Computed values

Crystal; Symmetry; experiment; Theory; Result
Hf2FeCo3; P63/mmc; -; DFT (PBE); net magnetization 0.51 μB/atom
barium metatitanate; Amm2, #38; BaTiO3 (P4mm): band gap 3.2 eV (undoped); GLLB-SC; computed electronic band gap 4.19 eV